Calculated properties

Ti₅Ge₃ [P6₃/mcm, No. 193], Pb at the Ge position (Pb_Ge), sublattice concentration 1/12 by r²SCAN => DOS near E_F (about ±0.4 eV) 0.696 states/eV per atom
NiPdCoMn [P4₂/mmc, No. 131], neutral antisite Mn on the Co sublattice (Mn_Co), 32-site supercell by r²SCAN => DOS near E_F (about ±0.4 eV) 0.593 states/eV per atom, near-E_F spin polarization -40.78 %, total spin magnetic moment of the cell 54.01 Bohr magnetons, largest single-site spin moment (m_max) 3.760 Bohr magnetons
Ta₂VTi₂C₅ [Cm, No. 8] by GGA-PBEsol => DOS near E_F (about ±0.4 eV) 0.336 states/eV per atom
ZnPtHf [P-62m, No. 189] by HSE => DOS near E_F (about ±0.4 eV) 0.486 states/eV per atom, isotropic shear modulus μ (Hill approximation) 59.09 GPa, Hill-averaged Young's modulus 158.2 GPa, C11 247.2 GPa, C12 136.9 GPa, C13 132.2 GPa
In₉Ag₂Sr₃ [C2/m, No. 12], neutral interstitial In (Inᵢ), 28-site supercell by r²SCAN => DOS near E_F (about ±0.4 eV) 0.315 states/eV per atom
D03-ordered AlFe₃, Ag at the Al position (Ag_Al), with 25% silver by r²SCAN => DOS near E_F (about ±0.4 eV) 0.717 states/eV per atom, near-E_F spin polarization -57.78 %, total spin magnetic moment of the cell 31.46 Bohr magnetons, largest single-site spin moment (m_max) 2.809 Bohr magnetons
LiMg2Ni3H9 [P-3m1] by LAK => DOS near E_F (about ±0.4 eV) 0.134 states/eV per atom
GaMo₂C MAX phase [P6₃/mmc, No. 194], Li at the Mo position (Li_Mo), sublattice concentration 1/16 by HSE => DOS near E_F (about ±0.4 eV) 0.385 states/eV per atom
Mo₈VTaSi₆ [C2, No. 5], neutral antisite vanadium on the Si sublattice (next to 8 Mo and 2 Si), 32-site supercell by MS-B86bl => DOS near E_F (about ±0.4 eV) 0.668 states/eV per atom
Ti2V11 [R-3m], neutral V vacancy (16-fold site), 52-atom cell by r2SCAN+rVV10 => DOS near E_F (about ±0.4 eV) 1.274 states/eV per atom
Nb7Rh6 [R-3m] by DFT-LDA => DOS near E_F (about ±0.4 eV) 0.911 states/eV per atom
PtPdNi2SiGe3 [Pm] by DFT-LDA => DOS near E_F (about ±0.4 eV) 0.323 states/eV per atom
TaCo2 [Fd-3m], Re substituting for Co, 1 in 16 by SOGGA => DOS near E_F (about ±0.4 eV) 1.355 states/eV per atom, near-E_F spin polarization -7.20 %, largest single-site spin moment (m_max) 0.337 Bohr magnetons
Y6Si2SbTe3 [P-1] by GGA-PBEsol => DOS near E_F (about ±0.4 eV) 0.250 states/eV per atom
Al₄NiRh₂Ru [P4mm, No. 99], neutral Al monovacancy (V_Al) (next to 6 Al, 4 Rh and 4 Ru), 32-site supercell by HSE => DOS near E_F (about ±0.4 eV) 0.274 states/eV per atom
SnVS₂Se₂ [Cm, No. 8] by DFT-LDA => DOS near E_F (about ±0.4 eV) 0.574 states/eV per atom, near-E_F spin polarization 49.63 %, largest single-site spin moment (m_max) 1.080 Bohr magnetons
Ba5Ca [P4/mmm], neutral He interstitial, 24-atom cell by GGA-PBEsol => DOS near E_F (about ±0.4 eV) 1.421 states/eV per atom
Ti₂WHfO₈ [P-4m2, No. 115] by WC => DOS near E_F (about ±0.4 eV) 0.217 states/eV per atom
Cr3Ge [Pm-3n], Cd substituting for Cr, 1 in 24 by GGA-PBEsol => DOS near E_F (about ±0.4 eV) 0.808 states/eV per atom, near-E_F spin polarization 0.37 %, total spin magnetic moment of the cell 0.781 Bohr magnetons, largest single-site spin moment (m_max) 0.416 Bohr magnetons
Ga₄AuRh₃La₂ [P-4m2, No. 115], neutral La monovacancy (V_La), 30-site supercell by GGA-PBEsol => DOS near E_F (about ±0.4 eV) 0.641 states/eV per atom
ZrPdAs [P31m], neutral Pd-on-Zr antisite, 27-atom cell by GGA-PBEsol => DOS near E_F (about ±0.4 eV) 0.486 states/eV per atom
Sr4RuMnO8 [Cmmm], N substituting for O (next to 1 Mn), 1 in 16 by r²SCAN (remark: not the ground state; doubtful) => DOS near E_F (about ±0.4 eV) 0.145 states/eV per atom, near-E_F spin polarization -24.15 %, total spin magnetic moment of the cell 11.66 Bohr magnetons, largest single-site spin moment (m_max) 2.748 Bohr magnetons
AlPd₃Pt₄ [C2/m, No. 12], Cd at the Al position (Cd_Al), sublattice concentration 1/4 by HISS => DOS near E_F (about ±0.4 eV) 0.669 states/eV per atom
Al₂BaGe₂ [I4/mmm, No. 139], Ga at the Ge position (Ga_Ge), sublattice concentration 1/10 by SOGGA => DOS near E_F (about ±0.4 eV) 0.298 states/eV per atom
Ga₄PdSc [P2₁/m, No. 11], neutral antisite Pd on the Ga sublattice (Pd_Ga) (6-fold site), 24-site supercell by N12 => DOS near E_F (about ±0.4 eV) 0.355 states/eV per atom
ordered In₃Se₀.₅S₀.₅ [P2/m, No. 10] by GGA-PBEsol => DOS near E_F (about ±0.4 eV) 0.377 states/eV per atom, enthalpy of mixing ΔH_mix from the R-3m end members In₃Se and In₃S 4.003 meV/atom
V₄C₂Si [Cmcm, No. 63], Ge at the Si position (Ge_Si), sublattice concentration 1/6 by r2SCAN+D3(BJ) => DOS near E_F (about ±0.4 eV) 0.557 states/eV per atom
TiHfN [P3m1, No. 156], neutral interstitial Ti (Tiᵢ), 27-site supercell by GGA-PBEsol => DOS near E_F (about ±0.4 eV) 0.573 states/eV per atom
Al₅W [P6₃22, No. 182], Lu at the W position (Lu_W), sublattice concentration 1/8 by DFT-LDA => DOS near E_F (about ±0.4 eV) 0.260 states/eV per atom
UNi4Al [F-43m], neutral U-on-Ni antisite, 24-atom cell by mBEEF => DOS near E_F (about ±0.4 eV) 1.352 states/eV per atom
Al₆Ru [Cmcm, No. 63] by HISS+SOC => DOS near E_F (about ±0.4 eV) 0.210 states/eV per atom
NbTaTi₂O₈ [Cm, No. 8], Cl at the O position (Cl_O) (site 1 of 8), sublattice concentration 1/32 by r²SCAN => DOS near E_F (about ±0.4 eV) 0.419 states/eV per atom